[AM05] Ca₂MgN₂ (space group No. 12), +0.5% biaxial strain in the (001) plane: volume = 17.2 Å³/atom